With r2SCAN, we obtain for a sheet of sodium tin bromide a valence band maximum below the vacuum level of 6.53 eV. With HSEsol, we obtain for a (0 0 1)-oriented cotunnite-type manganese(II) fluoride surface (Pnma) (10.3 Å film) (remark: not the ground state; doubtful: it includes the strain energy of another functional's geometry) a surface energy σ of 0.26 J m⁻². Calculations on a neutral H vacancy defect (Vac_H) in triclinic H₂Pb₃O₃I₂ (P1̄) (40-atom cell) with r2SCAN yield a calculated maximum gap around the Fermi energy of 2.618 eV and a calculated occupied-unoccupied gap of 0.000 eV. With r2SCAN+rVV10, we obtain for tetragonal Ru₂CoCuAl₂ (P4/mmm) a density of states N(E) averaged over approximately EF ± 0.2 eV of 0.997 states/eV per atom. Calculations on monoclinic Hf₅S₇Se₃ (Cm) with rVV10 yield a calculated lowest direct band-gap energy E_dir of 0.915 eV. Calculations on Cd substituting for Ga (site 2 of 2) in Ga2AlB2As5 (R3m) (1 in 6) with PET-OMat-S (machine-learned potential) yield an energy of substitution of 1.18 eV. With SevenNet-0 (machine-learned potential), we obtain for Na2AgPO4 (I-42m) (remark: without LO-TO splitting) a highest phonon wavenumber at q = 0 (without LO–TO splitting) of 941 cm^-1. With PBEsol, we obtain for Cu2Fe2Co2Sn3Ge (Pmm2) a volume of 14.4 Å3/atom.